Calculated properties

Crystal	Symmetry	Theory	Result
TaZn7	Fm-3m	DFT-r2SCAN	DOS within ~0.2 eV of EF 0.251 states/eV per atom
TaMoIr2	Cmmm	r2SCAN-L	DOS within ~0.2 eV of EF 0.758 states/eV per atom; avg. Fermi velocity vF 5.165 10⁵ m/s